First-principles data

In4AlGaP4Sb2 (P1); PBEsol (remark: doubtful: the gap is so narrow that the bands may be crossed or inverted); calculated bandgap 0.14 eV
KTlPb2Cl6 (R3); AM05; calculated bandgap 2.88 eV